First-principles data

[r2SCAN+rVV10] ThTe (111) (Pm-3m) grown on InSe (0001) (P-6m2): minimum atom–atom distance between film and substrate = 2.75 Å, dipole-induced potential shift at the interface = -2.41 eV
[r2SCAN+rVV10] LuMg (110) (Pm-3m) grown on MoO3 (100) (Pnma): minimum atom–atom distance between film and substrate = 1.89 Å, dipole-induced potential shift at the interface = -2.50 eV
[r2SCAN+rVV10] TiRu (111) (Pm-3m) grown on Ag2BaS2 (0001) (P-3m1): minimum atom–atom distance between film and substrate = 2.42 Å, dipole-induced potential shift at the interface = -0.15 eV
[r2SCAN+rVV10] ZrMo2 (111) (Fd-3m) grown on MoS2 (0001) (P6_3/mmc): minimum atom–atom distance between film and substrate = 2.44 Å, dipole-induced potential shift at the interface = -1.54 eV